DFT results

Compound, Space group, Theory, Remark, Result
Ag2H6N2IBr, "Pm, monoclinic", r²SCAN, -, E_form -0.42 eV/atom
Pt7Ni, "Fm-3m, cubic", PET-OMat-S (machine-learned potential), -, lowest optical-branch frequency at the BZ center (negative for an imaginary mode) 65.83 cm⁻¹
AlMo5, Cmmm, GGA-PBEsol, without LO-TO splitting, highest Γ-point phonon frequency 369 cm⁻¹
rock-salt CaTe, Fm-3m, r²SCAN, -, longitudinal sound speed in the polycrystalline material 4.203 km s⁻¹; transverse sound velocity v_t of the polycrystalline aggregate 2.488 km s⁻¹; Θ_D (elastic) 256.8 K